According to r2SCAN+rVV10, the reaction Hf(MeCp)2Me2 → C14H19Hf* + H* (by C-H scission; Hf(MeCp)2Me2 = dimethylbis(methylcyclopentadienyl)hafnium) on pristine Pt(111) (1.07 nm² of surface per supercell) (remark: its electronic state is in doubt) has a qB(reacting Pt, TS) from Bader charge analysis of 0.07 e, a qB(reacting C, TS) from Bader charge analysis of -0.27 e and a qB(reacting H, TS) from Bader charge analysis of 0.12 e.